First-principles data

Formula	Functional	Remark	Result
V atom in place of Mo in an isolated MoS2 monolayer (2H polytype) with both in-plane lattice constants expanded by 4%	hybrid DFT (HSE06)	a hybrid suits the metal reservoir poorly; not checked against measurements	formation energy when neutral (from bcc V and bcc Mo) 0.06 eV
Mg substituting for Sn in free-standing monolayer 1T-SnS2	rev-vdW-DF2	not checked against measurements	formation energy when neutral (from hcp Mg and α-Sn) -0.22 eV
single B atom adsorbed on a suspended 2H-WS2 monolayer	hybrid DFT (HSE06)	the same atoms are lower as another defect; not checked against measurements	formation energy when neutral (from α-B) 4.26 eV
Ir on Pt's site in free-standing monolayer 1T-PtS2	r2SCAN+rVV10	not checked against measurements	formation energy when neutral (from fcc Ir and fcc Pt) 0.71 eV
(SH)_N in free-standing monolayer h-BN	rev-vdW-DF2	a lower bound, as the guest's own compounds aren't counted; not checked against measurements	formation energy when neutral (B-rich, with S from α-S and H from H2 gas) 0.72 eV; formation energy when neutral (N-rich, with S from α-S and H from H2 gas) 3.27 eV
Se-substitutional Br in freestanding ML 2H-WSe2	rev-vdW-DF2	a lower bound, as the guest's own compounds aren't counted; not checked against measurements	formation energy when neutral (W-rich, with Br from solid Br) 1.06 eV; formation energy when neutral (Se-rich, with Br from solid Br) 1.80 eV
(O2)_Se in free-standing monolayer InSe	rev-vdW-DF2	a lower bound, as the guest's own compounds aren't counted; not checked against measurements	formation energy when neutral (In-rich, with O from O2 gas) -3.80 eV; formation energy when neutral (Se-rich, with O from O2 gas) -2.92 eV
(O2)_S in free-standing monolayer GaS	hybrid DFT (HSE06)	a lower bound, as the guest's own compounds aren't counted; not checked against measurements	formation energy when neutral (Ga-rich, with O from O2 gas) -5.13 eV; formation energy when neutral (S-rich, with O from O2 gas) -3.58 eV